DFT results

Formula & System & Theory & Remark & Energy of the atom in the third layer under a dimer row relative to the ninth layer [eV] & E(layer 6) − E(layer 9) [eV] \\
\hline
clean silicon (001) 2×1 surface under an equibiaxial in-plane strain of +3.0% & neutral N atom on Si's site, 2.51 nm² supercell & r2SCAN+rVV10 & this method missed its lab check; a bare dimer is flat rather than buckled in some state; includes a rearrangement of the surface; on this stretched face a flat dimer may be lower & -2.05 & 0.12 \\